Simulation summary

[r2SCAN+rVV10] otherwise clean Ge(001)-2×1 with its in-plane lattice constant strained by +1.5%, reaction PH2* → PH* + H* (decomposition of an adsorbed fragment; the group's H moves to a surface Ge atom that is two bonds from its site, and its P atom bonds to a surface Ge atom that is two bonds from its site) at the two atoms of one dimer (Ge-PH2 and Ge-H), A = 2.64 nm² per surface cell (remark: a state with two lone dangling bonds may have a lower, spin-polarized form): length of the new H-Ge bond in the product = 1.54 Å, length of the new P-Ge bond in the product = 2.43 Å